Simulation summary

| Formula | Theory | Remark | Result |
|---|---|---|---|
| gas-phase formation of GaCl2F and HF from GaClF2 and HCl by protonolysis | r2SCAN-D4//ωB97X-D3(BJ) | - | enthalpy change of the reaction at 298 K -28.3 kJ/mol |
| gas-phase ligand exchange between Nb(CH3)3Cl2 and Zn(C2H5)2 to form Nb(C2H5)(CH3)2Cl2 and Zn(C2H5)(CH3) | r2SCAN-D4//ωB97X-D3(BJ) | not checked against measurements | enthalpy change of the reaction at 298 K -16.0 kJ/mol |
| the gas-phase ligand exchange ScCl3 + BBr3 → ScBrCl2 + BBr2Cl | ωB97M-V//ωB97X-D3(BJ) | not checked against measurements | enthalpy change of the reaction at 298 K -12.1 kJ/mol; Gibbs free energy of the products relative to the reactants at 100 °C and 1 bar -18.2 kJ/mol; Gibbs free energy of the products relative to the reactants at 200 °C and 1 bar -19.8 kJ/mol; Gibbs free energy of the products relative to the reactants at 300 °C and 1 bar -21.4 kJ/mol; Gibbs free energy of the products relative to the reactants at 400 °C and 1 bar -22.9 kJ/mol |
| the gas-phase ligand exchange Ga(CH3)3 + SiCl(CH3)3 → Ga(CH3)2Cl + Si(CH3)4 | PW6B95-D3(BJ)//ωB97X-D3(BJ) | not checked against measurements | enthalpy change of the reaction at 298 K -39.1 kJ/mol |